ordered PbSe₀.₈Te₀.₂ (#12), pressure: 0.5 GPa
functional: PBEsol
remark: doubtful: the gap is so narrow that the bands may be inverted
directionally averaged hole effective mass (harmonic mean): 0.095 m_0